Calculated properties

At the HSE06 hybrid DFT level, an I substitutional on Se (site 2 of 4) in Ta3RuSe8 (Cm, No. 8) (1 in 16) (remark: doubtful: it includes the strain energy of another functional's geometry) shows a substitution energy of 0.10 eV.
According to r2SCAN meta-GGA, a Fe substitutional on Ni in LaRh2NiB (P2/m, No. 10) (1 in 6) has a substitution energy of 0.94 eV.
At the r2SCAN meta-GGA level, a Zn substitutional on Al in Ni7Al (Fm-3m, No. 225) (1 in 4) shows a substitution energy of 1.10 eV.
According to r2SCAN meta-GGA, a Ta substitutional on Ti in Ti2In3 (P4/m, No. 83) (1 in 12) has a substitution energy of 0.92 eV.
At the DFT (PBEsol) level, a Zn substitutional on Pt (next to 4 Pt and 8 Ti) in Ti5Pt3 (Cmmm, No. 65) (1 in 12) shows a substitution energy of 1.23 eV.
At the r2SCAN meta-GGA level, Zn substituting for Mo (site 1 of 2) in MoN (P31c) (1 in 24) shows a substitution energy of 1.54 eV.
At the r2SCAN+rVV10 level, Re substituting for Ti in ramsdellite TiO2 (Pnma) (1 in 8) shows a substitution energy of 5.90 eV.
According to r2SCAN meta-GGA, In substituting for Cd (site 2 of 2) in Cd3ZnS4 (P-4m2) (1 in 12) has a substitution energy of 1.05 eV.
At the r2SCAN meta-GGA level, P substituting for N in Ba2IrAgN (P4/mmm) (1 in 6) shows a substitution energy of 0.27 eV.
According to DFT (PBEsol), a Se substitutional on P in HgAsP (R3m, No. 160) (1 in 16) (remark: doubtful) has a substitution energy of 0.22 eV.
According to PET-OMAD-S (machine-learned potential), a Pd substitutional on Ag in W4Ag (I4/m, No. 87) (1 in 5) has a substitution energy of -1.16 eV.
According to r2SCAN+D3(BJ)-ATM, a Sb substitutional on Te in SrAgTeF (P4/nmm, No. 129) (1 in 8) (remark: doubtful: it includes the strain energy of another functional's geometry) has a substitution energy of 1.46 eV.